Within a mean-field microkinetic model on rev-vdW-DF2 (worse than guessing on published processes), Ru thermal ALD on Ru(0001) with Ru(CH₂CHCHCH₂)(CO)₃ as the precursor and O₃ as the co-reactant (doses: 10 Pa for 2 s then 100 Pa for 10 s, with 5 s purges) (remark: this model missed its lab check; the precursor already loosens a ligand as it lands; the model has no sink for the precursor's carbon, so any that stays limits growth; self-limited growth, with solid RuO2 favoured) is found to have a net Ru gain per ALD cycle at a substrate temperature of 100 °C of 1.2 atoms/nm².
Within a mean-field microkinetic model on rev-vdW-DF2 (worse than guessing on published processes), thermal ALD of RuSi on Ru/Si-terminated CsCl-type RuSi(110) from RuCp2, then Si2H6 (doses: 10 Pa for 2 s then 100 Pa for 10 s, with 5 s purges) (remark: this model missed its lab check; growth from the precursor alone may be false; the model has no sink for the precursor's carbon, so any that stays limits growth; no growth of RuSi, with solid C favoured; that may be false, as this functional puts deposition too far uphill; not yet steady) is found to have a net Ru gain per ALD cycle at a substrate temperature of 300 °C of 0.00 atoms/nm² and a net Si gain per ALD cycle at a substrate temperature of 300 °C of 0.0064 atoms/nm².